Simulation summary

HSE gives cubic Hf3SiO8 [P-43m] a calculated energy gap of 5.97 eV.
DFT-LDA gives tetragonal LaAg2Al2 [I4/mmm] (+3% uniaxial strain parallel to [110]) an atomic volume of 20.5 A^3/atom.
GGA-PBEsol gives TaNbGe2Si2 [C2/m] an incompressibility of 173 GPa.
PET-OMat-S (machine-learned potential) predicts that trigonal WSi5C6 [P3m1] has an incompressibility of 213 GPa.
SCAN+rVV10 gives LaInSi2 [P-3m1] (-4.5% biaxial strain in the (11-20) plane) an electronic density of states near the Fermi level (within about 0.2 eV) of 0.305 states/eV per atom, a strain-induced change in total energy of 37.25 meV per atom and an average in-plane stress (σxx + σyy)/2 (tensile > 0) of -5.803 GPa.
RPA@r²SCAN gives NiHgF6 [R-3] a formation enthalpy of -1.41 eV per atom.
optPBE-vdW predicts that monoclinic BiSb3S4TeSe [Cm] has an atomic volume of 28.3 A^3/atom.
r²SCAN gives RuPd3 [Pm-3m] a formation enthalpy of 0.23 eV per atom.